According to DD-PBE0 on HSE06 geometries, vanadium incorporated on the aluminum sublattice in alpha-Al2O3 (charge 0, spin 1, about C3 symmetry, nucleus: V with 6 O at 1.94 to 2.03 Å, part of the defect and with the most spin) (remark: not checked against measurements) has a ⁵¹V quadrupolar coupling constant of -9.14 MHz.
At the DFT-HSE06 level, Au on Si's site next to interstitial vanadium (V, which isn't a vacancy) in diamond cubic Si (Fd-3m) (charge +1, spin 1/2, about C2v symmetry, nucleus: V with 9 Si at 2.43 to 2.77 Å and 1 Au at 2.75 Å, part of the defect and with the most spin) (remark: not checked against measurements; the ground state is unsure; may be spin-contaminated) shows a ⁵¹V quadrupolar coupling constant of 3.68 MHz and a ηQ of 0.31.
At the r²SCAN on HSE06 geometries level, vanadium incorporated on the aluminum sublattice in 2H-AlN (charge +1, spin 1/2, about Cs symmetry, nucleus: V with 4 N at 1.87 to 1.91 Å, part of the defect and with the most spin) (remark: not checked against measurements; sensitive to the k-mesh) shows a ⁵¹V quadrupolar coupling constant of -7.69 MHz.
According to DD-PBE0 on HSE06 geometries, vanadium (V, which isn't a vacancy) on Si's site next to interstitial H in 4H-SiC (P63mc) (4H polytype, charge 0, spin 1, on the quasi-cubic site of Si, about Cs symmetry, nucleus: V with 1 H at 1.74 Å and 5 C at 1.97 to 2.54 Å, part of the defect and with the most spin) (remark: not checked against measurements) has a ⁵¹V quadrupolar coupling constant of -5.37 MHz.